r2SCAN+rVV10 run on C22H10F8 (P21/c) finished: nearest-neighbour bond length d(C–H) = 1.08 Å, nearest-neighbour bond length d(C–F) = 1.33 Å, dNN(C–C) = 1.37 Å
r2SCAN+U run on Cs3V4O14Te2Cl (Pnnm, #58) finished: nearest-neighbour bond length d(V–O) = 1.61 Å, nearest-neighbour bond length d(Te–O) = 1.87 Å, nearest-neighbour bond length d(Cs–O) = 3.12 Å, nearest-neighbour bond length d(Cs–Cl) = 3.41 Å
r2SCAN run on Mo3Nb4Ti (Pmmm, #47) finished: nearest-neighbour bond length d(Nb–Mo) = 2.74 Å, nearest-neighbour bond length d(Ti–Nb) = 2.80 Å
r2SCAN run on Pt6Rh2Nb (C2/m, #12) finished: nearest-neighbour bond length d(Nb–Pt) = 2.72 Å, nearest-neighbour bond length d(Nb–Rh) = 2.72 Å, dNN(Pt–Pt) = 2.73 Å
r2SCAN run on NbMgEu2O6 (P2_1/c, #14) finished: nearest-neighbour bond length d(Nb–O) = 1.99 Å, nearest-neighbour bond length d(Mg–O) = 2.07 Å, nearest-neighbour bond length d(Eu–O) = 2.38 Å
r2SCAN run on AuCaSrBa2 (P4/mmm, #123) finished: nearest-neighbour bond length d(Ca–Au) = 2.98 Å, nearest-neighbour bond length d(Ba–Au) = 3.23 Å, nearest-neighbour bond length d(Ba–Sr) = 4.40 Å
r2SCAN run on NpNiSrS3 (Cmcm, #63) finished: nearest-neighbour bond length d(Ni–S) = 2.27 Å, nearest-neighbour bond length d(Np–S) = 2.70 Å, nearest-neighbour bond length d(Sr–S) = 2.98 Å
r2SCAN+rVV10 run on Na4La3CeS8 (R-3m) finished: nearest-neighbour bond length d(Ce–S) = 2.87 Å, nearest-neighbour bond length d(La–S) = 2.89 Å, nearest-neighbour bond length d(Na–S) = 2.96 Å
r2SCAN+rVV10 run on Ba2Sb2S5 (Ima2, #46) finished: nearest-neighbour bond length d(Sb–S) = 2.38 Å, nearest-neighbour bond length d(Ba–S) = 3.06 Å
r2SCAN+U+rVV10 run on CuNpO2(TeO3)2 (P-1) finished: nearest-neighbour bond length d(Te–O) = 1.88 Å, nearest-neighbour bond length d(Np–O) = 1.89 Å, nearest-neighbour bond length d(Cu–O) = 1.93 Å
r2SCAN run on BaCoGa2 (Cmcm) finished: nearest-neighbour bond length d(Co–Ga) = 2.49 Å, nearest-neighbour bond length d(Ba–Co) = 3.40 Å
r2SCAN run on Cs2Rb3UO6 (C2/m) finished: nearest-neighbour bond length d(U–O) = 2.06 Å, nearest-neighbour bond length d(Rb–O) = 2.78 Å, nearest-neighbour bond length d(Cs–O) = 3.01 Å